First-principles data

r2SCAN run on tetragonal Tl2RuO6 (P42/mnm, #136) finished: formation enthalpy = -0.74 eV atom⁻¹